DFT results

Calculations on MnSn4Te5 (I4, No. 79) with r2SCAN yield an energy of formation of -0.3 eV per atom. Calculations on ordered Mg0.5Cd0.5S0.75Se0.25 (Amm2, No. 38) with PBEsol yield an energy of formation of -1.0 eV per atom.